Computed values

4H-SiC (P63mc), Ga on Si's site next to Ga on Si's site, 4H polytype, charge -1, spin 1/2, on the hexagonal site of Si and the hexagonal site of Si, about Cs symmetry, nucleus: Si with 4 C at 1.82 to 1.90 Å, 1.82 Å from the atom with the most spin by r2SCAN on HSE06 geometries (remark: the isotropic part lacks core polarization) => isotropic hyperfine constant a(²⁹Si) 19.3 MHz, anisotropic HF interaction constant b for ²⁹Si (defined by A∥ = a + 2b) -0.12 MHz
beta-Si₃N₄, Hf_{Si}–Mg_{Si} center, charge -1, spin 1/2, about Cs symmetry, nucleus: Si with 4 N at 1.73 to 1.75 Å, 3.23 Å from the atom with the most spin, mean of 2 alike by r2SCAN on HSE06 geometries (remark: the isotropic part lacks core polarization) => isotropic hyperfine constant a(²⁹Si) 3.60 MHz, anisotropic HF interaction constant b for ²⁹Si (defined by A∥ = a + 2b) -0.54 MHz